Simulation summary

zinc-blende ZnSe (F-43m), interstitial Si by r2SCAN with HSE06 band edges (remark: a lower state may be missing; a charge may not be stable) → zero-phonon line energy E_ZPL for capture of a hole by the defect with charge +1 1.39 eV, dFC (hole capture, initial charge state +1) 0.74 eV, average phonon energy for hole capture in charge state +1 19 meV, Huang–Rhys factor S (lower bound, hole capture, q = +1) 38.1, classical barrier ΔEb for non-radiative hole capture in the +1 charge state 0.15 eV, free-to-bound emission linewidth at 300 K (hole capture in charge state +1) 0.47 eV
2H-MoSe2, Sn_Mo by r2SCAN+rVV10 with HSE06 band edges → ZPL energy for electron capture by the 0 charge state 0.84 eV, reorganisation energy λ for electron capture by a centre of charge 0 0.04 eV, emission bandwidth at 300 K for electron capture by a center of charge 0 0.11 eV
3C-SiC (F-43m), Ag on Si's site by hybrid DFT (HSE06) → zero-phonon line energy E_ZPL for capture of a hole by the defect with charge -1 1.58 eV, dFC (hole capture, initial charge state -1) 0.27 eV, average phonon energy for hole capture in charge state -1 84 meV, Huang–Rhys factor S (lower bound, hole capture, q = -1) 3.2, classical barrier ΔEb for non-radiative hole capture in the -1 charge state 1.64 eV, emission peak energy for radiative hole capture in charge state -1 1.32 eV
β-Si3N4, B_Si by DD-RSH-CAM (remark: this method missed its lab check on levels) → ZPL energy for electron capture by the 0 charge state 5.31 eV, reorganisation energy λ for electron capture by a centre of charge 0 1.07 eV, mean energy of the phonons coupled to electron capture by a center of charge 0 92 meV, lower bound on the HR factor for electron capture at charge 0 11.7, configuration-coordinate crossing-point barrier for electron capture by the 0 charge state 4.18 eV, luminescence peak if a centre of charge 0 captures an electron radiatively 4.24 eV
AlIn3As4 (P-43m), W_i, alloy with an ordered atomic arrangement by r2SCAN+rVV10 with HSE06 band edges (remark: a lower state may be missing) → ZPL energy for electron capture by the +3 charge state 0.62 eV, reorganisation energy λ for electron capture by a centre of charge +3 0.40 eV
cubic TiSrO3 (Pm-3m), Ta_i by r2SCAN with HSE06 band edges + a polaron self-interaction correction (remark: a lower state may be missing; an unsure finite-size correction) → zero-phonon line energy E_ZPL for capture of a hole by the defect with charge +4 3.16 eV, dFC (hole capture, initial charge state +4) 0.85 eV, average phonon energy for hole capture in charge state +4 75 meV, Huang–Rhys factor S (lower bound, hole capture, q = +4) 11.2, classical barrier ΔEb for non-radiative hole capture in the +4 charge state 1.57 eV, free-to-bound emission linewidth at 300 K (hole capture in charge state +4) 0.63 eV
wurtzite ZnO (P63mc), As on Zn's site by r2SCAN with HSE06 band edges → zero-phonon line energy E_ZPL for capture of a hole by the defect with charge +1 1.30 eV, dFC (hole capture, initial charge state +1) 0.85 eV, average phonon energy for hole capture in charge state +1 40 meV, Huang–Rhys factor S (lower bound, hole capture, q = +1) 21.3, classical barrier ΔEb for non-radiative hole capture in the +1 charge state 0.06 eV
Si2CN4 (Aea2), O_N, lattice site of multiplicity 8 and Wyckoff letter b, bonded to 1 C, bond lengths averaging 1.21 Å by hybrid DFT (HSE06) (remark: this method missed its lab check on levels) → ZPL energy for electron capture by the +1 charge state 2.93 eV, reorganisation energy λ for electron capture by a centre of charge +1 2.64 eV, mean energy of the phonons coupled to electron capture by a center of charge +1 44 meV, lower bound on the HR factor for electron capture at charge +1 59.8, configuration-coordinate crossing-point barrier for electron capture by the +1 charge state 0.01 eV
2H-WSe2 (P63/mmc), interstitial Zn by r2SCAN+rVV10 with HSE06 band edges (remark: a lower state may be missing) → zero-phonon line energy E_ZPL for capture of a hole by the defect with charge 0 0.81 eV, dFC (hole capture, initial charge state 0) 0.03 eV, free-to-bound emission linewidth at 300 K (hole capture in charge state 0) 0.10 eV
Al7InN8 (Cm), Fe_In, alloy with an ordered atomic arrangement by hybrid DFT (HSE06) (remark: this method missed its lab check on levels) → zero-phonon line energy E_ZPL for capture of a hole by the defect with charge -1 3.32 eV, dFC (hole capture, initial charge state -1) 0.67 eV, average phonon energy for hole capture in charge state -1 87 meV, Huang–Rhys factor S (lower bound, hole capture, q = -1) 7.7, classical barrier ΔEb for non-radiative hole capture in the -1 charge state 2.62 eV, emission peak energy for radiative hole capture in charge state -1 2.65 eV
GaAl7N8 (Cm), La on Ga's site, an ordered alloy by hybrid DFT (HSE06) → ZPL energy for electron capture by the +1 charge state 4.61 eV, reorganisation energy λ for electron capture by a centre of charge +1 0.75 eV, mean energy of the phonons coupled to electron capture by a center of charge +1 70 meV, lower bound on the HR factor for electron capture at charge +1 10.7, configuration-coordinate crossing-point barrier for electron capture by the +1 charge state 4.96 eV, luminescence peak if a centre of charge +1 captures an electron radiatively 3.86 eV
2H-MoS2 (P6_3/mmc), C_Mo by hybrid DFT (HSE06) → ZPL energy for electron capture by the 0 charge state 0.98 eV, reorganisation energy λ for electron capture by a centre of charge 0 0.08 eV, mean energy of the phonons coupled to electron capture by a center of charge 0 32 meV, lower bound on the HR factor for electron capture at charge 0 2.6, configuration-coordinate crossing-point barrier for electron capture by the 0 charge state 2.42 eV, luminescence peak if a centre of charge 0 captures an electron radiatively 0.89 eV
wurtzite AlN (P6_3mc), La_Al by DD-RSH-CAM → ZPL energy for electron capture by the +1 charge state 5.19 eV, reorganisation energy λ for electron capture by a centre of charge +1 0.83 eV, mean energy of the phonons coupled to electron capture by a center of charge +1 73 meV, lower bound on the HR factor for electron capture at charge +1 11.4, configuration-coordinate crossing-point barrier for electron capture by the +1 charge state 5.68 eV, luminescence peak if a centre of charge +1 captures an electron radiatively 4.35 eV
rutile SnO2 (P42/mnm), interstitial Co by DD-RSH-CAM (remark: a lower state may be missing; this method missed its lab check on levels) → ZPL energy for electron capture by the +3 charge state 2.57 eV, reorganisation energy λ for electron capture by a centre of charge +3 1.05 eV, mean energy of the phonons coupled to electron capture by a center of charge +3 73 meV, lower bound on the HR factor for electron capture at charge +3 14.3, configuration-coordinate crossing-point barrier for electron capture by the +3 charge state 0.55 eV, luminescence peak if a centre of charge +3 captures an electron radiatively 1.52 eV
ceria (CeO2) (Fm-3m), W on Ce's site by DD-RSH-CAM → zero-phonon line energy E_ZPL for capture of a hole by the defect with charge +1 3.51 eV, dFC (hole capture, initial charge state +1) 1.08 eV, average phonon energy for hole capture in charge state +1 64 meV, Huang–Rhys factor S (lower bound, hole capture, q = +1) 16.9, classical barrier ΔEb for non-radiative hole capture in the +1 charge state 1.36 eV, emission peak energy for radiative hole capture in charge state +1 2.43 eV
ScAl7N8 (Cm), Ta on Sc's site, an ordered alloy by DD-RSH-CAM → zero-phonon line energy E_ZPL for capture of a hole by the defect with charge +1 4.15 eV, dFC (hole capture, initial charge state +1) 0.89 eV, average phonon energy for hole capture in charge state +1 88 meV, Huang–Rhys factor S (lower bound, hole capture, q = +1) 10.1, classical barrier ΔEb for non-radiative hole capture in the +1 charge state 3.01 eV, emission peak energy for radiative hole capture in charge state +1 3.27 eV
Al3YN4 (Cm), Zr_Al, ordered-alloy cell, site 2a, N coordination number 4, mean interatomic distance to these N atoms 1.95 Å by hybrid DFT (HSE06) (remark: this method missed its lab check on levels) → zero-phonon line energy E_ZPL for capture of a hole by the defect with charge 0 3.55 eV, dFC (hole capture, initial charge state 0) 0.86 eV, average phonon energy for hole capture in charge state 0 65 meV, Huang–Rhys factor S (lower bound, hole capture, q = 0) 13.2, classical barrier ΔEb for non-radiative hole capture in the 0 charge state 2.08 eV, emission peak energy for radiative hole capture in charge state 0 2.68 eV
α-AlF3, Cr_Al by DD-RSH-CAM (remark: this method missed its lab check on levels) → zero-phonon line energy E_ZPL for capture of a hole by the defect with charge -1 11.09 eV, dFC (hole capture, initial charge state -1) 2.23 eV, average phonon energy for hole capture in charge state -1 76 meV, Huang–Rhys factor S (lower bound, hole capture, q = -1) 29.3, classical barrier ΔEb for non-radiative hole capture in the -1 charge state 8.79 eV, emission peak energy for radiative hole capture in charge state -1 8.86 eV
zinc-blende GaP (F-43m), N_i by r2SCAN with HSE06 band edges (remark: a lower state may be missing) → zero-phonon line energy E_ZPL for capture of a hole by the defect with charge -1 1.41 eV, dFC (hole capture, initial charge state -1) 0.36 eV, average phonon energy for hole capture in charge state -1 28 meV, classical barrier ΔEb for non-radiative hole capture in the -1 charge state 0.77 eV, free-to-bound emission linewidth at 300 K (hole capture in charge state -1) 0.34 eV
wurtzite CdS (P6_3mc), Ru_Cd by hybrid DFT (HSE06) → ZPL energy for electron capture by the +2 charge state 1.53 eV, reorganisation energy λ for electron capture by a centre of charge +2 0.46 eV, mean energy of the phonons coupled to electron capture by a center of charge +2 32 meV, lower bound on the HR factor for electron capture at charge +2 14.3, configuration-coordinate crossing-point barrier for electron capture by the +2 charge state 0.62 eV, luminescence peak if a centre of charge +2 captures an electron radiatively 1.07 eV
ZnTe (F-43m), Ta_i by DD-RSH-CAM (remark: a lower state may be missing; this method missed its lab check on levels) → zero-phonon line energy E_ZPL for capture of a hole by the defect with charge +1 1.59 eV, dFC (hole capture, initial charge state +1) 0.24 eV, average phonon energy for hole capture in charge state +1 18 meV, Huang–Rhys factor S (lower bound, hole capture, q = +1) 13.2, classical barrier ΔEb for non-radiative hole capture in the +1 charge state 1.89 eV, emission peak energy for radiative hole capture in charge state +1 1.35 eV
Ge4Se3S (P-1), C_Ge, alloy with ordered site occupancy, 2i crystallographic site with 3 adjacent selenium atoms, 2.55 Å away on average by DD-RSH-CAM → ZPL energy for electron capture by the +1 charge state 0.80 eV, reorganisation energy λ for electron capture by a centre of charge +1 0.39 eV, mean energy of the phonons coupled to electron capture by a center of charge +1 19 meV, lower bound on the HR factor for electron capture at charge +1 19.8, configuration-coordinate crossing-point barrier for electron capture by the +1 charge state 0.11 eV, luminescence peak if a centre of charge +1 captures an electron radiatively 0.41 eV
hexagonal BN, Si_N by DD-RSH-CAM (remark: this method missed its lab check on levels) → ZPL energy for electron capture by the 0 charge state 3.03 eV, reorganisation energy λ for electron capture by a centre of charge 0 0.66 eV, mean energy of the phonons coupled to electron capture by a center of charge 0 101 meV, lower bound on the HR factor for electron capture at charge 0 6.5, configuration-coordinate crossing-point barrier for electron capture by the 0 charge state 2.13 eV, luminescence peak if a centre of charge 0 captures an electron radiatively 2.37 eV
diamond cubic Si (Fd-3m), S on Si's site by hybrid DFT (HSE06) → ZPL energy for electron capture by the +2 charge state 0.68 eV
rhombohedral NbLiO3 (R3c), Ru_Nb by r2SCAN with HSE06 band edges → zero-phonon line energy E_ZPL for capture of a hole by the defect with charge -1 3.19 eV, dFC (hole capture, initial charge state -1) 0.77 eV, average phonon energy for hole capture in charge state -1 81 meV, Huang–Rhys factor S (lower bound, hole capture, q = -1) 9.5, classical barrier ΔEb for non-radiative hole capture in the -1 charge state 1.88 eV, free-to-bound emission linewidth at 300 K (hole capture in charge state -1) 0.62 eV
cuprite Cu2O, Pt_Cu by r2SCAN with HSE06 band edges (remark: not converged with the cell's size) → ZPL energy for electron capture by the +1 charge state 1.34 eV, reorganisation energy λ for electron capture by a centre of charge +1 0.05 eV, emission bandwidth at 300 K for electron capture by a center of charge +1 0.12 eV
zinc-blende AlP (F-43m), W_Al by DD-RSH-CAM → zero-phonon line energy E_ZPL for capture of a hole by the defect with charge 0 1.73 eV, dFC (hole capture, initial charge state 0) 0.24 eV, average phonon energy for hole capture in charge state 0 43 meV, Huang–Rhys factor S (lower bound, hole capture, q = 0) 5.6, classical barrier ΔEb for non-radiative hole capture in the 0 charge state 2.36 eV, emission peak energy for radiative hole capture in charge state 0 1.50 eV
sinoite (Si2ON2), Cd_Si by DD-RSH-CAM → ZPL energy for electron capture by the -1 charge state 5.03 eV, reorganisation energy λ for electron capture by a centre of charge -1 1.18 eV, mean energy of the phonons coupled to electron capture by a center of charge -1 97 meV, lower bound on the HR factor for electron capture at charge -1 12.2, configuration-coordinate crossing-point barrier for electron capture by the -1 charge state 3.14 eV, luminescence peak if a centre of charge -1 captures an electron radiatively 3.85 eV
wurtzite CdSe (P63mc), Fe on Cd's site by hybrid DFT (HSE06) (remark: this method missed its lab check on levels) → ZPL energy for electron capture by the +1 charge state 1.22 eV, reorganisation energy λ for electron capture by a centre of charge +1 0.28 eV, mean energy of the phonons coupled to electron capture by a center of charge +1 23 meV, lower bound on the HR factor for electron capture at charge +1 12.5, configuration-coordinate crossing-point barrier for electron capture by the +1 charge state 0.79 eV, luminescence peak if a centre of charge +1 captures an electron radiatively 0.94 eV
GaInZnO4 (R3m), Rh_Ga by r2SCAN with HSE06 band edges → ZPL energy for electron capture by the +1 charge state 1.57 eV, reorganisation energy λ for electron capture by a centre of charge +1 0.61 eV, mean energy of the phonons coupled to electron capture by a center of charge +1 68 meV, lower bound on the HR factor for electron capture at charge +1 9.0, configuration-coordinate crossing-point barrier for electron capture by the +1 charge state 0.37 eV, emission bandwidth at 300 K for electron capture by a center of charge +1 0.52 eV
zinc-blende CdTe (F-43m), vanadium dopant on a Cd site by r2SCAN+rVV10 with HSE06 band edges (remark: this method missed its lab check on levels) → zero-phonon line energy E_ZPL for capture of a hole by the defect with charge 0 0.88 eV, dFC (hole capture, initial charge state 0) 0.25 eV, average phonon energy for hole capture in charge state 0 15 meV, Huang–Rhys factor S (lower bound, hole capture, q = 0) 16.8, classical barrier ΔEb for non-radiative hole capture in the 0 charge state 0.39 eV, free-to-bound emission linewidth at 300 K (hole capture in charge state 0) 0.27 eV
ZrHfO4 (P2_1), Cu_Zr, alloy with an ordered atomic arrangement by r2SCAN with HSE06 band edges (remark: this method missed its lab check on levels) → zero-phonon line energy E_ZPL for capture of a hole by the defect with charge -3 3.74 eV, dFC (hole capture, initial charge state -3) 1.52 eV, average phonon energy for hole capture in charge state -3 42 meV, Huang–Rhys factor S (lower bound, hole capture, q = -3) 36.1, classical barrier ΔEb for non-radiative hole capture in the -3 charge state 0.81 eV, free-to-bound emission linewidth at 300 K (hole capture in charge state -3) 0.73 eV